Sr2BiSbO6 (R-3, no. 148)
functional: r2SCAN
me*: 0.47 m_e

Li2RbPSe4 (I-42m)
functional: TASK
theoretical bandgap energy: 2.64 eV